Simulation summary

D022 TaAl₃, Zr on the Ta site (Zr_Ta), substituted fraction x = 1/9 / PBEsol / substitutional energy -0.6 eV
SrCuAs [I4₁md, #109], Ag on the Sr site (Ag_Sr), substituted fraction x = 1/10 / r²SCAN+SOC (remark: doubtful: it includes the strain energy of another functional's geometry) / substitutional energy 3.4 eV